Computed values

YScN2 [Pmmm] was studied in HSEsol, where its calculated energy gap equals 0.90 eV.
Within HISS, the (100) Hg$_2$MgTe$_3$ surface [No. 36] (6.9 Å film) is found to have an ionization potential of 6.25 eV.
Within vdW-DF-C09, Ir substituting for Rh (14-fold site) in Rh3NiAl4 [P4/mmm] (1 in 12) is found to have a DOS near E$_F$ (about ±0.4 eV) of 0.360 states/eV per atom.
FeC6Sn2N6 [P-3] was studied in revTPSS, where its harmonic average of the effective mass of holes over crystal directions equals 2.862 m₀.